Y$_{6}$SnTe$_{5}$ (space group C2/m, No. 12) by r²SCAN+rVV10 → lightness (L*) 61, redness (a*) -6, CIELAB yellow-blue coordinate b* 1, CIE 1976 a,b chroma 6
Sc$_{3}$CuSi$_{2}$ (space group Pnma, No. 62) by r2SCAN → lightness (L*) 77, redness (a*) 0.00, CIELAB yellow-blue coordinate b* 6, CIE 1976 a,b chroma 6
Mg$_{3}$AgIn$_{4}$ (space group C2/m, No. 12) by r2SCAN → lightness (L*) 94, redness (a*) 0.00, CIELAB yellow-blue coordinate b* 0.00, CIE 1976 a,b chroma 1
Ca4ScZn5 (space group P4/mmm) by r2SCAN → lightness (L*) 75, redness (a*) -2, CIELAB yellow-blue coordinate b* -3, CIE 1976 a,b chroma 4